Simulation summary

non-crystalline Zn₀.₇₂Al₀.₂₈O₁.₁₄ | r²SCAN+rVV10 (remark: a learned potential made the glass) | electronic contribution to the dielectric constant 3.58 | static dielectric constant ε0 12.2
non-crystalline Si₀.₄₇Na₀.₂₈B₀.₂₅O₁.₄₆ | r²SCAN+rVV10 (remark: a learned potential made the glass) | electronic contribution to the dielectric constant 2.20 | static dielectric constant ε0 5.19
non-crystalline Hf32.3Si2.8O54.5N10.4 | r²SCAN+rVV10 (remark: a learned potential made the glass) | electronic contribution to the dielectric constant 4.72 | static dielectric constant ε0 22.1
non-crystalline Al₀.₅₂Si₀.₃₅Hf₀.₁₃O₁.₇₄ | r²SCAN+rVV10 (remark: a learned potential made the glass) | electronic contribution to the dielectric constant 2.73 | static dielectric constant ε0 7.92
non-crystalline Sn₀.₅₂Zn₀.₃₂W₀.₁₆O₁.₈₄ | r²SCAN+rVV10 (remark: a learned potential made the glass) | electronic contribution to the dielectric constant 4.10 | static dielectric constant ε0 13.8
non-crystalline Si₀.₅₃Ca₀.₄₇O₁.₅₃ | r²SCAN+rVV10 (remark: a learned potential made the glass) | electronic contribution to the dielectric constant 2.64 | static dielectric constant ε0 8.60
amorphous Al68Si32 oxynitride with 31% N | r²SCAN+rVV10 (remark: a learned potential made the glass) | electronic contribution to the dielectric constant 3.16 | static dielectric constant ε0 8.70
amorphous Si52Al28P20 oxide | r²SCAN+rVV10 (remark: a learned potential made the glass) | electronic contribution to the dielectric constant 2.19 | static dielectric constant ε0 4.25
non-crystalline Hf₀.₈Y₀.₁₁Ti₀.₀₉Ox | r²SCAN+rVV10 (remark: a learned potential made the glass) | electronic contribution to the dielectric constant 4.43 | static dielectric constant ε0 20.1
amorphous Ge68Ti32 oxide | r²SCAN+rVV10 (remark: a learned potential made the glass) | electronic contribution to the dielectric constant 3.29 | static dielectric constant ε0 8.82
non-crystalline As₀.₄₄Se₀.₃₄Ge₀.₂₂ | r²SCAN+rVV10 (remark: a learned potential made the glass) | electronic contribution to the dielectric constant 10.1 | static dielectric constant ε0 15.0
non-crystalline Zn₀.₅₇Mg₀.₂Ga₀.₁₄Al₀.₀₉O₁.₁₂ | r²SCAN+rVV10 (remark: a learned potential made the glass) | electronic contribution to the dielectric constant 3.61 | static dielectric constant ε0 12.2
amorphous Bi67W33 oxide | r²SCAN+rVV10 (remark: a learned potential made the glass; the cells have voids) | electronic contribution to the dielectric constant 4.50 | static dielectric constant ε0 26.8
non-crystalline N-Si (48 at.% Si, balance N, density 2.539 g/cm³) | r²SCAN+rVV10 (remark: a learned potential made the glass) | electronic contribution to the dielectric constant 4.99 | static dielectric constant ε0 9.11
non-crystalline Si₀.₆₈Mg₀.₃₂O₁.₆₈ | r²SCAN+rVV10 (remark: a learned potential made the glass) | electronic contribution to the dielectric constant 2.41 | static dielectric constant ε0 5.99
non-crystalline Si₀.₆K₀.₂₁Ca₀.₁₉O₁.₄₉ | r²SCAN+rVV10 (remark: a learned potential made the glass; the cells have voids) | electronic contribution to the dielectric constant 2.35 | static dielectric constant ε0 6.28
amorphous Bi58W18Nb12Ta12 oxide | r²SCAN+rVV10 (remark: a learned potential made the glass) | electronic contribution to the dielectric constant 4.57 | static dielectric constant ε0 27.4
non-crystalline Al₀.₅₈Si₀.₂₂Sr₀.₂O₁.₅₁ | r²SCAN+rVV10 (remark: a learned potential made the glass) | electronic contribution to the dielectric constant 2.59 | static dielectric constant ε0 8.29
non-crystalline Te₀.₅₇Ge₀.₃Se₀.₁₃ | r²SCAN+rVV10 (remark: a learned potential made the glass) | electronic contribution to the dielectric constant 13.6 | static dielectric constant ε0 23.0
non-crystalline Se₀.₃₃Te₀.₂₇As₀.₂Ge₀.₂ | r²SCAN+rVV10 (remark: a learned potential made the glass) | electronic contribution to the dielectric constant 10.0 | static dielectric constant ε0 15.2
non-crystalline Al₀.₃₉Hf₀.₃₇Mg₀.₂₄O₁.₅₇ | r²SCAN+rVV10 (remark: a learned potential made the glass) | electronic contribution to the dielectric constant 3.53 | static dielectric constant ε0 13.9
amorphous B46H29C15N10 at 2.484 g/cm³ | r²SCAN+rVV10 (remark: a learned potential made the glass; the glass is under strong stress) | electronic contribution to the dielectric constant 8.20 | static dielectric constant ε0 12.2
amorphous Ge36Se64 | r²SCAN+rVV10 (remark: a learned potential made the glass) | electronic contribution to the dielectric constant 6.46 | static dielectric constant ε0 9.42
amorphous Al55Hf35Si10 oxide | r²SCAN+rVV10 (remark: a learned potential made the glass) | electronic contribution to the dielectric constant 3.39 | static dielectric constant ε0 12.2